r²SCAN gives Ca₂ZnTe₂S (Cmc2₁, no. 36) a Debye sound velocity of 2.63 km s⁻¹, a maximum speed of sound in any direction of 4.64 km s⁻¹, a lowest elastic wave velocity along any direction of 2.06 km s⁻¹, a characteristic acoustic impedance of the polycrystalline material of 16.7 MRayl and a Cahill–Watson–Pohl κL,min at T = 300 K of 0.50 W/m·K. r²SCAN gives CaSc2O4 (Pnma) a Debye sound velocity of 5.36 km s⁻¹, a maximum speed of sound in any direction of 9.50 km s⁻¹, a lowest elastic wave velocity along any direction of 4.44 km s⁻¹, a characteristic acoustic impedance of the polycrystalline material of 33.2 MRayl and a Cahill–Watson–Pohl κL,min at T = 300 K of 1.43 W/m·K. r²SCAN gives MgZn₃O₄ (Cm, no. 8) a Debye sound velocity of 3.34 km s⁻¹, a maximum speed of sound in any direction of 6.48 km s⁻¹, a lowest elastic wave velocity along any direction of 2.89 km s⁻¹, a characteristic acoustic impedance of the polycrystalline material of 31.8 MRayl and a Cahill–Watson–Pohl κL,min at T = 300 K of 1.10 W/m·K. r²SCAN+rVV10 predicts that Ag₂CdSiTe₄ (I4̄2m, no. 121) has a Debye sound velocity of 1.73 km s⁻¹, a maximum speed of sound in any direction of 3.55 km s⁻¹, a lowest elastic wave velocity along any direction of 1.23 km s⁻¹, a characteristic acoustic impedance of the polycrystalline material of 19.6 MRayl and a Cahill–Watson–Pohl κL,min at T = 300 K of 0.35 W/m·K.